Simulation summary

According to harmonic transition-state theory on r2SCAN+rVV10//rev-vdW-DF2, the reaction Ta(C2H5)Br4* + H* → TaBr4* + C2H6* on Al-terminated Al3Ta(110) (remark: the same calculation in rev-vdW-DF2 missed its lab check on barriers; a lower minimum lies just before the saddle) has a log10 of the site-normalized forward rate constant in s⁻¹ at unit coverages, 200 °C of 8.3, a log10 of the site-normalized forward rate constant in s⁻¹ at unit coverages, 300 °C of 9.2 and a log10 of the site-normalized forward rate constant in s⁻¹ at unit coverages, 400 °C of 9.7.
According to harmonic transition-state theory on r2SCAN+rVV10//rev-vdW-DF2, MoF2(ads) → MoF(ads) + F(ads) on Mo(110) at a C precoverage of 10.7 nm⁻² (supercell area of 1.12 nm²) (remark: the same calculation in rev-vdW-DF2 missed its lab check on clean surfaces' barriers; the surface itself rearranges; the layer rearranges into a higher form than its reference, and a lower one may exist; the layer has a lower arrangement that the search missed; may include a further rebuilding of the surface; the saddle is mainly another motion than the bond's breaking) has a log10 of the forward rate coefficient in s⁻¹ at 200 °C of 7.4, a log10 of the forward rate coefficient in s⁻¹ at 300 °C of 8.3 and a log10 of the forward rate coefficient in s⁻¹ at 400 °C of 9.0.
At the harmonic transition-state theory on RPBE//rev-vdW-DF2 level, the Al(C2H5)3I* + ScI2* → Al(C2H5)2I* + Sc(C2H5)I2* step on the (111) surface of Al3Sc with mixed Al/Sc termination (remark: the saddle is only one stage's, and another may be higher; DFT didn't follow the whole path) shows a log10 of the site-normalized forward rate constant in s⁻¹ at unit coverages, 200 °C of 8.1, a log10 of the site-normalized forward rate constant in s⁻¹ at unit coverages, 300 °C of 8.9 and a log10 of the site-normalized forward rate constant in s⁻¹ at unit coverages, 400 °C of 9.4.
At the harmonic transition-state theory on rev-vdW-DF2 level, the reaction RuCp2* → Ru(Cp)* + (Cp)* on Ru(0001) (remark: this method missed its lab check on barriers; the saddle is mainly another motion than the bond's breaking) shows a log10 of the forward rate coefficient in s⁻¹ at 200 °C of 0.9, a log10 of the forward rate coefficient in s⁻¹ at 300 °C of 2.9, a log10 of the forward rate coefficient in s⁻¹ at 400 °C of 4.4, a log10 k_b (s⁻¹ per site, unit coverages) at 300 °C of -18.1 and a log10 γ at 300 °C, γ = reaction probability per gas-surface collision of -3.1.
At the harmonic transition-state theory on optB88-vdW//rev-vdW-DF2 level, the reaction (MeCp)* → cyclo[C(CH2)CHCHCHCH]* + H* on Ir(211) (remark: the same calculation in rev-vdW-DF2 missed its lab check on barriers) shows a log10 of the forward rate coefficient in s⁻¹ at 200 °C of 8.5, a log10 of the forward rate coefficient in s⁻¹ at 300 °C of 9.4, a log10 of the forward rate coefficient in s⁻¹ at 400 °C of 10.1 and a log10 k_b (s⁻¹ per site, unit coverages) at 300 °C of 4.9.
According to harmonic transition-state theory on optB88-vdW//rev-vdW-DF2, the reaction SiBrCl* → SiCl* + Br* on Si-terminated C49-TiSi2(021) (axes a < c < b) (remark: the same calculation in rev-vdW-DF2 missed its lab check on barriers; the surface itself rearranges; no saddle, as the path falls straight to the products) has a log10 of the forward rate coefficient in s⁻¹ at 200 °C of 11.5, a log10 of the forward rate coefficient in s⁻¹ at 300 °C of 11.6, a log10 of the forward rate coefficient in s⁻¹ at 400 °C of 11.8 and a log10 k_b (s⁻¹ per site, unit coverages) at 300 °C of 5.7.
At the harmonic transition-state theory on rev-vdW-DF2 level, CH2CN* + O* -> CHCN* + OH* on Co (0001) (remark: this method missed its lab check on barriers) shows a log10 of the site-normalized forward rate constant in s⁻¹ at unit coverages, 200 °C of 1.2, a log10 of the site-normalized forward rate constant in s⁻¹ at unit coverages, 300 °C of 3.2, a log10 of the site-normalized forward rate constant in s⁻¹ at unit coverages, 400 °C of 4.6 and a log10 k_b (s⁻¹ per site, unit coverages) at 300 °C of 6.7.
At the harmonic transition-state theory on rev-vdW-DF2 level, the decomposition of adsorbed SiHCl2 to adsorbed SiHCl and adsorbed Cl on silicon-terminated HfSi(210) (indexed with b < c < a) (remark: this method missed its lab check on barriers) shows a log10 of the forward rate coefficient in s⁻¹ at 200 °C of 11.8, a log10 of the forward rate coefficient in s⁻¹ at 300 °C of 12.0, a log10 of the forward rate coefficient in s⁻¹ at 400 °C of 12.1 and a log10 k_b (s⁻¹ per site, unit coverages) at 300 °C of 8.9.